Calculated properties

At the r2SCAN level, a sheet of Ga4TeSeS2 (remark: doubtful) shows an electron affinity of 3.63 eV.
At the rVV10 level, a sheet of PbO [P4/nmm] (1 layer) shows a cleavage energy of 0.44 J/m².